[r2SCAN] Rh interstitial in hydrogenated amorphous silicon carbonitride (a-SiCN:H, 21 at.% H), charge 0, mean over cells (remark: the glass is a bond-switching model; the guest binds to a flaw of the glass in some cells): QTAIM charge of Rh at the start of migration = -0.51 e, total spin moment at the initial state (IS) of the hop = 1 Bohr magnetons, distance from Rh to its nearest atom at the start of migration = 1.65 Å, distortion energy of the amorphous matrix in the initial state of migration = 1.66 eV
[r²SCAN on r²SCAN+rVV10 geometries] clean Rh(111), surface Rh atom (bonded to H and 9 Rh, and to N of the adsorbate; 0.1 Å above the adsorbate-free surface's top heavy atom) beside the adsorbed product of the step NH2* → NH* + H* (earlier: NH2 is adsorbed alone), coverage 1.01 per nm² (remark: the product may have lower forms): Bader charge on Rh in the ground state = 0.19 e, QTAIM charge of Rh in the presence of the core hole, including the hole's charge = 0.05 e
[r2SCAN] an extra Rh atom in amorphous Zr2Al2O7, charge +3, mean over cells' lowest sites (remark: a learned potential made the glass): Bader charge on the Rh atom = 1.30 e, total spin moment M_tot = 0.0 Bohr magnetons
[r2SCAN] an extra Rh atom in amorphous ZrSiO4, charge 0, mean over cells (remark: a learned potential made the glass): QTAIM charge of Rh at the start of migration = 0.29 e, total spin moment at the initial state (IS) of the hop = 1 Bohr magnetons, distance from Rh to its nearest atom at the start of migration = 2.07 Å, distortion energy of the amorphous matrix in the initial state of migration = 0.80 eV
[r2SCAN] interstitial Rh in amorphous Na2Si2O5, charge +1, mean over cells (remark: a learned potential made the glass): QTAIM charge of Rh at the start of migration = 0.46 e, total spin moment at the initial state (IS) of the hop = 0.0 Bohr magnetons, distance from Rh to its nearest atom at the start of migration = 2.04 Å, distortion energy of the amorphous matrix in the initial state of migration = 2.56 eV
[r2SCAN] extra Rh atom in amorphous sp²-bonded BN, charge +1, mean over cells (remark: the glass is a bond-switching model; a saddle is unconfirmed): Bader charge of Rh at the migration saddle point = 0.34 e, net spin moment at the migration saddle point = 0.0 Bohr magnetons, nearest-neighbor distance of Rh at the transition state of migration = 1.98 Å, host strain energy at the saddle point of the hop = 0.28 eV
[r2SCAN] an extra Rh atom in amorphous SrTiO3, charge +1, mean over cells' lowest sites (remark: a learned potential made the glass): Bader charge on the Rh atom = 0.50 e, total spin moment M_tot = 0.0 Bohr magnetons
[r2SCAN] additional Rh atom in BPSG containing three B and two P atoms for every 14 Si atoms, charge +1, mean over cells' lowest sites (remark: the glass is a bond-switching model): Bader charge on the Rh atom = 0.77 e, total spin moment M_tot = 2 Bohr magnetons
[r2SCAN] interstitial Rh in amorphous HfAl2O5, charge 0, mean over cells (remark: a learned potential made the glass): Bader charge of Rh at the migration saddle point = 0.07 e, net spin moment at the migration saddle point = 1 Bohr magnetons, nearest-neighbor distance of Rh at the transition state of migration = 2.09 Å, host strain energy at the saddle point of the hop = 2.37 eV
[r2SCAN] zirconium silicide (ZrSi2) in Cmcm, #63, Rh_Zr: Bader charge on Rh = -1.16 e, local magnetic moment on Rh = 0 Bohr magnetons, defect relaxation volume = -2.7 Å³, nearest Rh–Si separation = 2.35 Å
[r2SCAN] interstitial Rh in amorphous GeS2, charge +3, mean over cells' lowest sites (remark: a learned potential made the glass; the guest binds to a flaw of the glass in some cells; charge or spin leaves the guest in some cells; an electronic state is unsure): Bader charge on the Rh atom = 0.42 e, total spin moment M_tot = 0.0 Bohr magnetons